DFT results

Crystal  System  Theory  Remark  E$_B$(C 1s) (adsorbate-free surface E$_{vac}$ = 0, calibrated to one experimental line) [eV]
bare alpha-Al$_2$O$_3$ (0001)  C atom (bonded to 3 H and F) of intact adsorbed CH3F, areal coverage of 0.73 per square nanometer  HSE06 ΔSCF on r²SCAN+rVV10 geometries  its lab check passed, but had no case like this; less sure, as electrons probably drifted into a level that the hole pulls down  293.58
hydroxylated monoclinic HfO$_2$ ($\bar{1}$11) facet with 2.3 terminal OH and 2.3 μ-OH groups per nm²  C atom (in C5H12CuSi; bonded to 3 H and Si; one of 3 alike) of the adsorbed product of the step O-H* + Cu(hfac)(vtms) → O-Cu(vtms)* + Hhfac (vtms = vinyltrimethylsilane), areal coverage of 0.76 per square nanometer  r²SCAN ΔSCF on r²SCAN+rVV10 geometries  its lab check passed, but had no case like this; the product may have lower forms  289.44